With rev-vdW-DF2, we obtain for Si₂Cl₆ adsorbed on Si-terminated PtSi(011) (axes b < a < c) precovered with 5.7 Cl per nm² (cell cross-section 1.58 nm^2) (remark: the surface itself rearranges) a net Bader charge on the adsorbate of 0.00 e, a work function change on adsorption of 0.01 eV and a highest harmonic wavenumber of the adsorbate of 594 cm-1.
Calculations on an ordered monolayer of the carboxylic acid C7H6O2 (R-COOH → RCOO* + ½ H2, R = phenyl) on bare θ-TaN(0001), ending in Ta (4.48 molecules per nm², 2 per cell) with r²SCAN+rVV10 on rev-vdW-DF2 geometries (remark: not checked against measurements) yield a work function of the uncoated surface of 5.24 eV.
With rev-vdW-DF2//r²SCAN+rVV10, we obtain for ZnEt2 adsorbed on GaN(10-10), with one OH on each top Ga and one H on each top N (molecular adsorbate, areal density 1.01 nm⁻²) (remark: not checked against measurements) an adsorption energy (negative if bound) of -0.70 eV.
With r²SCAN+rVV10, we obtain for a top Hf atom (originally bonded to 4 O and 3 Cl) carrying 4 tfac (the surface has 4 Cl fewer; tfac = trifluoroacetylacetonate) on chlorinated m-HfO₂(1̄11), Cl areal density 9.2 × 10¹⁴ cm⁻² (1.31 nm^2 surface supercell) (remark: crowded by its periodic images; includes the strain of a crowded layer) a Bader charge of the Hf atom of 2.81 e, a total Bader charge of the ligands of -2.84 e, an outward displacement of the Hf atom of 5.82 Å and a number of the Hf atom's remaining bonds to the surface of 0.
Calculations on gaseous TaF5(py) (name: pentafluoro(pyridine)tantalum) with G0W0@ωB97X-D3(BJ)//ωB97X-D3(BJ) (remark: not checked against measurements) yield a binding energy of occupied level 1 (counted from the highest, with levels of like energy grouped) of 10.8 eV, a binding energy of occupied level 2 (counted from the highest, with levels of like energy grouped) of 11.7 eV, a binding energy of occupied level 3 (counted from the highest, with levels of like energy grouped) of 12.5 eV, a binding energy of occupied level 4 (counted from the highest, with levels of like energy grouped) of 13.8 eV, a binding energy of occupied level 5 (counted from the highest, with levels of like energy grouped) of 14.1 eV and a binding energy of occupied level 6 (counted from the highest, with levels of like energy grouped) of 14.4 eV.
With PBEsol with a finer k-mesh on r²SCAN+rVV10 geometries, we obtain for a wurtzite Al₀.₆₇Sc₀.₃₃N(0001) film sandwiched between two Mo(110) electrodes under short-circuit boundary conditions (8 cation planes thick, ordered alloy with zigzag chains of the rarer cation, bcc Mo strained to fit the film, single domain, with Ti in place of the metal of the electrode's first plane at its top interface, at the top electrode) (remark: the same calculation in r2SCAN+rVV10 missed its lab check; an interface reacted; includes any change in the interface's bonding) a change in the electron barrier on polarization switching (pointing away from the electrode minus toward it) of -0.29 eV.
With r²SCAN, we obtain for O on F's site next to O on F's site in CaF2 (space group Fm-3m) (charge 0, D2h symmetry, atom: one of the defect's two O, with 1 O and 4 Ca as neighbours) a single-atom (Einstein) wavenumber (stiffest axis, with all other atoms held) of 577 cm-1, a single-atom (Einstein) wavenumber (middle axis, with all other atoms held) of 442 cm-1 and a single-atom (Einstein) wavenumber (softest axis, with all other atoms held) of 225 cm-1.
Calculations on B at the Si position complexed with Mg at the Si position in 4H-SiC (4H polytype, charge -1, spin 1, on the quasi-cubic site of Si and the quasi-cubic site of Si, about C1 symmetry, nucleus: B with 4 C at 1.67 to 1.78 Å, part of the defect, 1.67 Å from the atom with the most spin) with HSE (remark: the ground state is unsure; in a test radical the isotropic part was over 25% off the all-electron value) yield a principal ¹¹B hyperfine value (smallest in size) of -8.89 MHz, a principal ¹¹B hyperfine value (middle in size) of -11.0 MHz, a principal ¹¹B hyperfine value (largest in size) of -12.2 MHz and a core-polarization part of the isotropic ¹¹B hyperfine coupling of 0.21 MHz.
Calculations on vanadium at the Mo position in orthorhombic Mo₂C (space group No. 60) with r²SCAN (remark: not checked against measurements) yield a solution energy (against bulk V and bulk Mo) of -0.76 eV.
Calculations on Al at the Si position complexed with Ga at the Si position in alpha-quartz SiO₂ (charge -1, spin 1/2, about C1 symmetry, nucleus: Si with 4 O at 1.58 to 1.62 Å, 3.4 Å from the atom with the most spin) with PBEsol on HSE06 geometries (remark: the isotropic part lacks core polarization) yield an isotropic ²⁹Si hyperfine coupling a of 2.17 MHz and an axial ²⁹Si hyperfine coupling b (A∥ = a + 2b) of -0.35 MHz.
With r²SCAN with half a core hole, we obtain for a hydroxyl's O at interstitial H (charge +1) in amorphous In-Ga oxide (In:Ga = 1:5) (remark: such values missed their lab check; a learned potential made the glass; some sites include a lasting rearrangement of the glass) a centroid of the O K-edge absorption (over 528 to 548 eV, with 1 eV broadening, calibrated to ZnO's measured peak, mean over the 14 sites where it's bonded to 2 Ga) of 540.56 eV, a centroid of the O K-edge absorption (over 528 to 548 eV, with 1 eV broadening, calibrated to ZnO's measured peak, mean over the 5 sites where it's bonded to 2 In and 1 Ga) of 540.20 eV, a centroid of the O K-edge absorption (over 528 to 548 eV, with 1 eV broadening, calibrated to ZnO's measured peak, mean over the 9 sites where it's bonded to 1 In and 1 Ga) of 540.43 eV, a centroid of the O K-edge absorption (over 528 to 548 eV, with 1 eV broadening, calibrated to ZnO's measured peak, mean over the 4 sites where it's bonded to 1 In and 2 Ga) of 540.42 eV, a shift of the onset of the O K-edge absorption (relative to the same atom without the defect, mean over 32 sites) of 1.85 eV and a shift of the onset of the O K-edge absorption (relative to the same atom without the defect, lowest of 32 sites) of 0.58 eV.
With r²SCAN, we obtain for the 10 non-hydroxyl O atoms (those within 4 Å of the defect) at interstitial H (charge -1; as a hydroxyl; nearest metals Zn at 2.4 Å, In at 2.5 Å, Zn at 2.6 Å, Zn at 3.0 Å and In at 3.0 Å) in amorphous mixed oxide of indium, gallium and zinc in the atomic proportions 2:1:2 (remark: not checked against measurements; a learned potential made the glass; it may ionize in a larger cell; metals trap two of the electrons, and in HSE06 such forms are almost never as stable as charge +1; includes a lasting rearrangement of the glass; without the cell's charged background, about 0.2 eV higher per unit of positive charge) a mean initial-state O 1s binding-energy shift (relative to the same atoms without the defect) of 0.01 eV.